Simulation summary

Compound	Space group	System	Functional	Remark	Result
BaSrCa2Sb2O	I4mm, no. 107	(001) biaxial strain, ε = -2.4%	GGA-PBEsol	-	wavenumber of the lowest-lying optical phonon at the Brillouin zone centre (negative if imaginary) 63.66 cm^-1
SrLiAs	P63/mmc, no. 194	-	r²SCAN	-	formation energy from the elements -1.22 eV/atom
CdInGaSe2Te2	C2, no. 5	-2.4% [001] uniaxial strain	r2SCAN+SOC	-	computed bandgap energy 1.24 eV
AgHg2InSe4	I-42m, no. 121	-	HSE	-	conduction-band effective mass 0.04 m0
ZnCd4SSe4	Imm2, no. 44	-	GGA-PBEsol	without LO-TO splitting	maximum zone-center phonon frequency (no LO-TO splitting) 267 cm^-1
BaLa2S4	Fd-3m	-	r2SCAN+D4	-	conduction-band effective mass 0.67 m0
LaInTe	P4/nmm, no. 129	-	HISS	-	average volume per atom 31.1 A^3/atom
MoSi2C3	I-4m2	-	LDA	-	formation energy from the elements 0.22 eV/atom
Zn2PtAg	P4/mmm	-	r²SCAN	-	formation energy from the elements -0.33 eV/atom
ZrLiSi	P-6m2, no. 187	-	HSE	-	average volume per atom 15.9 A^3/atom
TiAuIn2	P4/mmm, no. 123	-	HSE	-	density of states within about 0.4 eV of the Fermi energy 0.459 states/eV per atom
Al3PSb2	I-4m2	+1% biaxial strain in the (110) plane	HSE	-	computed minimum direct energy gap 1.415 eV